| formula | space group | system | method | remark | result |
|---|---|---|---|---|---|
| ZrN | Fm-3m | free-standing 0.46 nm thick (100) film, 2 atomic layers, 300 K, current along [011] | PBEsol + non-self-consistent spin-orbit coupling on rescaled r2SCAN geometries | not checked against measurements | ballistic conductance per width 7.75 G₀/nm; ballistic conductance per cross-sectional area 1.32 ×10¹⁵ S/m²; ratio to the bulk's ballistic conductance per area 1.16; ratio to the bulk's conductivity (at the same constant relaxation time) 0.922 |
| Mo(110) (clean surface) | - | reaction pyrrole → C4H4N* + H* (by C-H scission), 10 Pa gas pressure, 1.12 nm² cell | transition-state theory on rev-vdW-DF2//r2SCAN+rVV10 | this method missed its lab check on sticking probabilities; assumes that the H is carried off | log10 of the net rate per site in s⁻¹, ignoring competing reactions (150 °C) 4.4; log10 of the net rate per site in s⁻¹, ignoring competing reactions (250 °C) 4.4; log10 of the net rate per site in s⁻¹, ignoring competing reactions (350 °C) 4.4; log10 of the net rate per site in s⁻¹, ignoring competing reactions (450 °C) 4.4 |
| reaction Co(EtCp)2* → Co(EtCp)* + (EtCp)* on Al/Co-terminated CoAl(110) | - | - | RPBE//rev-vdW-DF2 | DFT didn't follow the whole path; the reactant is unbound in this method, so this means little | activation barrier from the adsorbed reactant 1.05 eV |
| bare Cu(111) | - | F atom (bonded to Ge, and to Cu of the surface; F-Ge 1.82 Å, F-surface Cu 2.11 Å) of intact adsorbed GeF4, coverage 1.14 per nm² | RPBE ΔSCF on r2SCAN+rVV10 geometries | not checked against measurements; at best metastable, as a reacted form is lower | core-level F 1s binding-energy shift (relative to F bonded to Ge in gaseous GeF4, after adding the adsorbate-free surface's work function) -5.23 eV |
| W(110) (clean surface) | - | reaction Hf(NMe2)4 → C8H23HfN4* + H* (by C-H scission; Hf(NMe2)4 = tetrakis(dimethylamido)hafnium) at a full inhibitor layer of hexamethyldisilazane (bound by SiMe3(NHSiMe3) → Si2C6H18N* + ½ H2; 2.0 per nm²), A = 1.48 nm² per cell | r2SCAN+rVV10 | an unconfirmed saddle; the inhibitors move aside, over an unknown barrier | Bader charge of the reacting C atom at the transition state 0.49 e; Bader charge of the reacting H atom at the transition state -0.33 e |
| bare Ru(0001) | - | P atom (bonded to 3 Ru of the surface) of reacted PH3 (split into P (on Ru) and 3 × H (on Ru)), coverage 0.99 per nm² | r2SCAN ΔSCF on r2SCAN+rVV10 geometries | its lab check passed, but had no case like this; other products may be lower | core-level P 2p3/2 binding energy (from the Fermi level, calibrated to one measured line) 128.18 eV |
| bare Ru(0001) against SiOCH (modelled by methylated amorphous SiO₂ with 2.8 Si-CH₃ and 1.4 OH per nm²) | - | initial uptake of (1,3-cyclohexadiene)(p-cymene)ruthenium after the inhibitor (dimethylamino)trimethylsilane (100 Pa; a layer with a one-molecule gap in each cell wherever it stays, which leaves SiOCH with none), gas-phase precursor at a pressure of 10 Pa | transition-state theory on rev-vdW-DF2//r2SCAN+rVV10 (no better than guessing on published processes) | this method missed its lab check on sticking probabilities; first steps on ideal surfaces, not a film's selectivity; one patch of a glass that a learned potential made; the limits are for a further step that takes 1 s or no time; the slab may have a lower form; this approach missed its lab check on selectivity; uptake on Ru(0001) may be too high; uptake on SiOCH may be too low | lower limit of log10 of the uptake rate on Ru(0001) over that on SiOCH (150 °C) 9.8; lower limit of log10 of the uptake rate on Ru(0001) over that on SiOCH (250 °C) 3.3; lower limit of log10 of the uptake rate on Ru(0001) over that on SiOCH (350 °C) 0.8; upper limit of log10 of the uptake rate on Ru(0001) over that on SiOCH (150 °C) 16.1; upper limit of log10 of the uptake rate on Ru(0001) over that on SiOCH (250 °C) 16.9; upper limit of log10 of the uptake rate on Ru(0001) over that on SiOCH (350 °C) 14.1 |
| bare Ir(111) slab | - | intact adsorbed TiCl4, coverage 0.98 × 10¹⁴ cm⁻² | r2SCAN on r2SCAN+rVV10 geometries | - | work function with the adsorbate 5.67 eV |
| reaction [Cu(H₂O)₄]⁺ + C₇H₅O₂⁻ ⇌ [Cu(C₇H₅O₂)(H₂O)₂] + 2 H₂O in aqueous solution | - | ligand, in any protonation state: benzoate | ωB97M-V/SMD//B3LYP-D4 with no outer waters | this method missed its lab check; the method's mean absolute error on like measurements is 8.1 log units | log10 of the binding constant at 25 °C 6.2; standard Gibbs energy of reaction at 25 °C -35.5 kJ/mol |
| CH₄ on Al-terminated RuAl(100) with a preadsorbed CH₃ density of 5.6 × 10¹⁴ cm⁻² | - | in-plane cell area 1.07 nm² | r2SCAN+rVV10//rev-vdW-DF2 | the same calculation in rev-vdW-DF2 missed its lab check on clean surfaces | adsorption energy (negative if bound) -0.16 eV; change in adsorption energy from the clean surface (positive if weaker) -0.03 eV |
| amorphous Al₂O₃ with 7.2 OH per 100 Å² of surface | - | reaction AlMe3 → AlMe2* + Me* (AlMe3 = trimethylaluminium) at a full inhibitor layer of (dimethylamino)trimethylsilane (bound by SiMe3(NMe2) + H* → SiC3H9* + C2H7N; 2.7 per nm²), less one molecule per cell,, 10 Pa gas pressure, 1.11 nm² cell | transition-state theory on optB88-vdW//r2SCAN+rVV10 | not checked against measurements; from a constrained structure, not a true saddle; one patch of a glass that a learned potential made; the slab has a lower form; with estimated vibrations | log10 of the rate constant of the reaction from the adsorbed state in s⁻¹ (250 °C) -8.5 |
| amorphous oxide with a metal composition of In:Ga:Zn = 1:3:2 | - | Zn atom (bonded to 4 O at 1.90 to 1.98 Å), pristine structure from quench run 1 | r2SCAN with semicore states | such values missed their lab check; a learned potential made the glass | quadrupole coupling C_Q of ⁶⁷Zn -15.8 MHz |